We ran HSE06 on MgRbAs3O6 (space group R3) and found that its calculated minimum direct band gap is 4.998 eV.

When CuMgO2 (space group Cmme) (uniaxially strained by +3% along [010]) is calculated with r2SCAN, the strain averaged over the two transverse directions is -1.164 %.

When alpha-O (space group C2/m) (at 6 GPa) is calculated with LDA, the magnetic moment per atom is 1.00 μB/atom.

We ran PET-OMAD-S (machine-learned potential) on Zr3Ti3Te4 (space group Amm2) (remark: doubtful: it includes the strain energy of another functional's geometry) and found that its alloy formation enthalpy from the I4/mmm parent compounds Zr3Te2 and Ti3Te2 is 39.60 meV per atom.

When VBi2CuO6 (space group C2/m) is calculated with PET-OMat-S (machine-learned potential), the compression modulus is 100 GPa.

We ran r2SCAN on KB3S5 (space group P1) (uniaxially strained by -2.4% along [010]) and found that its V/N is 20.6 Å^3/atom.

We ran PBEsol on VTaHf2C4 (space group Cmmm) and found that its electronic density of states near the Fermi level (within about 0.2 eV) is 0.398 states/eV per atom, its isotropic shear modulus μ (Hill approximation) is 206.2 GPa, its Hill Young's modulus EH is 496.1 GPa, its VRH Poisson's ratio is 0.203, its speed of sound (longitudinal, polycrystalline) is 6.798 km/s and its speed of sound (shear waves, polycrystal) is 4.152 km/s.

We ran HSE06 on CuPtAl2 (space group Cmmm) (remark: without LO-TO splitting) and found that its highest Γ-point phonon frequency is 311 cm⁻¹.